First-principles data

Calculations on the (010) surface of B31 rhodium monosilicide with r²SCAN yield a surface energy per unit area of 1.88 J m-2.
With r2SCAN+rVV10, we obtain for the (11-2) surface of Rb2WO4 (C2/m) a surface energy per unit area of 0.37 J m-2.
With r2SCAN+rVV10, we obtain for the (110) surface of Rb2SnAs2 (Ibam, orthorhombic) a surface energy per unit area of 0.30 J m-2.
With r²SCAN, we obtain for the (31-1) surface of Ta4C3 (C2/m, monoclinic) a surface energy per unit area of 2.07 J m-2.
With r²SCAN, we obtain for the (112) surface of Ag5Zn4Al (P4/mmm, tetragonal) a surface energy per unit area of 1.00 J m-2.
Calculations on the (021) surface of Pd5Te6 (C2/m, monoclinic) with r²SCAN yield a surface energy per unit area of 0.29 J m-2.
With r²SCAN, we obtain for the (100) surface of YVO3 (Pnma, orthorhombic) a surface energy per unit area of 1.50 J m-2.
With r²SCAN, we obtain for the (11-2) surface of Ca2Si5N8 (Cc, monoclinic) (remark: may be polar) a surface energy per unit area of 2.13 J m-2.
Calculations on the (100) surface of Ho3InN (Pm-3m) with r²SCAN yield a surface energy per unit area of 1.23 J m-2.
With r²SCAN, we obtain for the (100) surface of diamond-cubic germanium a surface energy per unit area of 1.10 J m-2. Measurements on Ge (Fd-3m) find a surface energy of 1.06 J/m² ({111} implied).
With r²SCAN, we obtain for the (112) surface of PaRhAl5 (P4/mmm, tetragonal) a surface energy per unit area of 1.63 J m-2.
With r²SCAN, we obtain for the (310) surface of ScNi8P2 (C2/m) (no spin) a surface energy per unit area of 1.87 J m-2.
With r2SCAN+rVV10, we obtain for the (110) surface of Ca3CuON2 (P4/mmm, tetragonal) a surface energy per unit area of 0.89 J m-2.
With r²SCAN, we obtain for the (010) surface of CuRuO4 (Pnc2) a surface energy per unit area of 0.85 J m-2.
Calculations on the (021) surface of C8N2F4 (C2, monoclinic) with r2SCAN+rVV10 (remark: may be polar) yield a surface energy per unit area of 0.17 J m-2.
Calculations on the (21-37) surface of Ta2Nb3Mo2 (R-3m) with r²SCAN yield a surface energy per unit area of 2.91 J m-2.
Calculations on the (021) surface of Cu2SiSe3 (Cc, monoclinic) with r²SCAN (remark: may be polar) yield a surface energy per unit area of 0.42 J m-2.
Calculations on the (010) surface of Li5Ga6 (Cmmm) with r²SCAN yield a surface energy per unit area of 0.50 J m-2.
With r2SCAN+rVV10, we obtain for the (110) surface of Ta2MnB2 (P4/mbm) a surface energy per unit area of 3.77 J m-2.
With r2SCAN+rVV10, we obtain for the (001) surface of TmMoO4F (P21/c) a surface energy per unit area of 0.82 J m-2.
Calculations on the (301) surface of RbAg2AsS4 (I-42m) with r2SCAN+rVV10 yield a surface energy per unit area of 0.37 J m-2.
With r²SCAN, we obtain for the (111) surface of Zr3Ga3C (Fd-3m, cubic) a surface energy per unit area of 1.40 J m-2.
Calculations on the (010) surface of CsTaB2O6 (Pmn2_1, orthorhombic) with r²SCAN yield a surface energy per unit area of 0.45 J m-2.
Calculations on the (310) surface of Ca4TeS3 (Pm-3m, cubic) with r²SCAN yield a surface energy per unit area of 0.50 J m-2.